Computed values

Q: What does HSE06 on r2SCAN geometries give for an O atom (bonded to 1 In, 1 Ga and 1 Zn at 1.82 to 2.11 Å) in InGaZnO4 in the amorphous state (pristine structure from quench run 1) (remark: such values missed their lab check; a learned potential made the glass)?
A: The ¹⁷O quadrupole coupling C_Q (eQV_zz/h) is 4.31 MHz.